Ba4Sb2O (101) (I4/mmm) grown on SrMg2Sb2 (0001) (P-3m1) was studied in r2SCAN+rVV10 with HSE06 band edges, where its valence-band edge of Ba4Sb2O above that of SrMg2Sb2 equals 0.18 eV and its conduction-band edge of Ba4Sb2O above that of SrMg2Sb2 equals -0.15 eV.

Within r2SCAN+rVV10 with HSE06 band edges, InGaAs2 (100) (P-4m2) [zincblende (110)] grown on ScTaO4 (110) (P2/c) is found to have a valence-band edge of InGaAs2 above that of ScTaO4 of 3.39 eV and a conduction-band edge of InGaAs2 above that of ScTaO4 of -1.84 eV.